DFT (r2SCAN) predicts that ordered AlAs0.5Sb0.5 (space group P3m1, trigonal) has a lattice constant a of 4.180 Å, a lattice constant c of 6.903 Å, a density of 3.985 g/cm³, a mean distance to the nearest neighbour of 2.522 Å, a shortest distance from Al to its first shell of neighbours of 2.473 Å and a longest distance from Al to its first shell of neighbours of 2.674 Å.

WC predicts that ScYRb2S4 (space group P-3m1, trigonal) has a hole mass (harmonic mean over directions) of 0.633 m_e.

hybrid DFT (HSE06) predicts that SnSi4Ge2C (space group Cm, monoclinic) (remark: doubtful: the cell isn't fully relaxed) has a volume of 19 Å³/atom.

DFT (r2SCAN) predicts that Be2Rb2Br5Cl (space group Cm, monoclinic) has a mean electronic relative permittivity of 2.685 and a long-wavelength refractive index (mean over directions) of 1.639.

PET-OMat-S+D3(BJ) (machine-learned potential) gives RbKSb2S4 (space group C2) a bulk modulus of 19 GPa.

WC gives AuCs2Cl (space group R3m, rhombohedral) a formation energy of -1.1 eV/atom.

DFT (LDA) gives Sr2TeH2 (space group I4/mmm, tetragonal) an electron effective mass of 0.37 m_e.

DFT (r2SCAN) gives CuPdCa (space group Imma, orthorhombic) a volume of 18 Å³/atom.